Calculated properties

Task: estimate the r2SCAN+rVV10 result for ordered Ba0.5Ca0.5O (space group #123) (remark: doubtful: it includes the strain energy of another functional's geometry).
Answer: energy of mixing from BaO and CaO in the Fm-3m structure 202.1 meV/atom